First-principles data

At the optPBE-vdW level, Pb(V) in tetragonal spinel ZnV₂O₄ (1 of 8 replaced) shows a density of states within about 0.4 eV of the Fermi level of 0.420 states/eV per atom, a spin polarisation near the Fermi level of 40.23 % and a largest spin moment on one atom of 1.673 μB.
At the PET-OMAD-S (machine-learned potential) level, Zr substituting for Ca in CaMgNiGe2 (I-4m2) (1 in 5) shows a substitution energy of 0.20 eV.
At the r²SCAN level, Ge4 Ni1 Pt3 Ti4 (P4̄3m, No. 215) shows a bulk modulus of 164 GPa.
According to HSE06+D3(BJ), V(S)[0] (site 2 of 8) in Mo2 S8 Ti1 W1 (P3m1, No. 156) (vs. pure elements, 36 atoms/cell) (remark: doubtful: it includes the strain energy of another functional's geometry) has a formation energy of 3.94 eV.
According to r²SCAN+SOC, Bi1 Pd4 Sb1 Sr2 (C2/c, No. 15) has a density of states within about 0.4 eV of the Fermi level of 0.419 states/eV per atom.
According to vdW-DF-C09, a freestanding sheet of Br4 Cr1 Li1 (P2/m, No. 10) (2L) has an electron affinity of 5.23 eV.
According to PBEsol, the (001) face of Pd1 S1 Sn1 (P2₁3, No. 198) (film thickness 9.2 Å) has a theoretical band gap of 0.34 eV.
At the PBEsol level, Ba2 S2 Se3 Si1 (Cm, No. 8) shows a formation energy of -1.26 eV/atom.
At the PBEsol level, the (110) face of Ag1 Au1 In1 (I4mm, No. 107) (film thickness 15.2 Å) shows a surface energy of 0.57 J/m2.
At the SevenNet-l3i5 (machine-learned potential) level, Rh5Ni (P4/mmm) shows an elastic constant C44 of 134.4 GPa, a Poisson's ratio (Hill average) of 0.332, a longitudinal speed of sound in a polycrystal of 5.683 km/s, a transverse speed of sound in a polycrystal of 2.851 km/s and an elastic Debye temperature of 396.6 K.
At the HSE06 level, Sn(Ga) (site 5 of 5) in Al1 As3 Ga5 N3 (P3m1, No. 156) (1 of 15 replaced) (remark: doubtful: it includes the strain energy of another functional's geometry) shows a substitution energy of 2.01 eV.
At the r²SCAN level, V(Sr)[0] (site 2 of 5) in Ca1 Mg1 Sr14 (P4/mmm, No. 123) (cell size N_atoms = 32) shows a mean outward shift of the defect site's first shell of neighbours of -0.025 Å and a largest shift of a host atom of 0.048 Å.
According to r²SCAN, Ag1 Pt9 V2 (P4/mmm, No. 123) has a density of states within about 0.4 eV of the Fermi level of 0.874 states/eV per atom, a spin polarisation near the Fermi level of 28.14 % and a largest spin moment on one atom of 1.356 μB.
At the r²SCAN+SOC level, the (111) face of In3 Sn1 (Pm3̄m, No. 221) (film thickness 13.6 Å) shows a surface energy of 0.39 J/m2.
According to PBEsol, the (010) face of Fe4 Mn1 Ni2 Pt1 (Cm, No. 8) (film thickness 4.1 Å) has a magnetic moment of 2.13 μB/atom.
At the LDA level, the (010) surface of Sc3AsTe3 (P21/m) (3.9 Å film) shows an electron affinity of 4.56 eV.
At the PBEsol level, Mo(Zr) (site 1 of 3) in C5 Nb1 Zr5 (C2/m, No. 12) (1 of 15 replaced) (remark: doubtful: it relaxed to a cell whose proportions differ from the given one's by over 8%) shows a substitution energy of 1.42 eV.
At the HSE06 level, Cd substituting for Ag (next to 5 Ag and 5 Sc) in Sc2AuAg3 (P4mm) (1 in 12) shows a substitution energy of 0.03 eV.
According to r²SCAN, Ba3Cd4Au4 (Immm) has a density of states within about 0.4 eV of the Fermi level of 0.488 states/eV per atom.
At the r²SCAN level, Y(Zr) (site 3 of 3) in Ru1 Zr5 (P4/mmm, No. 123) (1 of 20 replaced) shows a lattice constant a of 3.271 Å, a lattice constant c of 12.06 Å, a mean distance from the doped site to its 12 nearest neighbours of 3.256 Å and a change in volume per atom of 1.252 %.
At the PBEsol level, the (010) face of Mo1 Ta5 (Cmmm, No. 65) (film thickness 20.8 Å) shows a surface energy of 2.72 J/m2.
At the PBEsol level, Au(Ni)[0] in Au1 Ni4 Tb1 (F4̄3m, No. 216) (cell size N_atoms = 24) shows a mean outward shift of the defect site's first shell of neighbours of 0.074 Å and a largest shift of a host atom of 0.083 Å.
At the r²SCAN level, the (001) face of N5 Zr4 (C2/m, No. 12) (film thickness 6.8 Å) shows a theoretical band gap of 0.00 eV.
According to MACE-MPA-0 (machine-learned potential), the (001) face of Ga2 Pt4 Sr1 (P4₂/mnm, No. 136) (film thickness 10.0 Å) has a surface energy of 1.30 J/m2.
According to r²SCAN, the (010) surface of Ga5P2Sb3 (Imm2) (10.3 Å film) has an ionization potential of 4.92 eV.
According to TASK, CaLa2Zn (P4mm) has a density of states within about 0.4 eV of the Fermi level of 1.034 states/eV per atom.
At the LDA level, a slab cut parallel to the (100) plane of InP (indium(III) phosphide) (≈14 Å thick, P → N substitution at the outermost P sites) shows an electron affinity of 4.97 eV.
According to PBEsol, W substituting for Nb (6-fold site) in Nb2V2C3 (R3m) (1 in 8) has a substitution energy of 1.03 eV.
At the r²SCAN+D3(BJ) level, Br10 Hf3 I2 Ti1 (Cm, No. 8) shows a volume of 32.0 Å³/atom.
At the r²SCAN level, Pb substituting for Ti in Ba2TiNbO6 (Fm-3m) (1 in 4) (remark: doubtful) shows a density of states within about 0.4 eV of the Fermi level of 0.132 states/eV per atom.
At the HSE06 level, the (100) face of La1 N1 Ru2 Si2 (I4/mmm, No. 139) (film thickness 4.1 Å) (remark: doubtful) shows a density of states within about 0.2 eV of the Fermi level of 0.201 states/eV per atom.
At the r²SCAN level, the (110) face of Si4 Ta1 W1 (P4/mmm, No. 123) (film thickness 6.8 Å) shows a mean distance to the nearest neighbour of 2.570 Å, a distance between the film's outermost nuclei of 4.628 Å and a shortest distance between two atoms of 2.486 Å.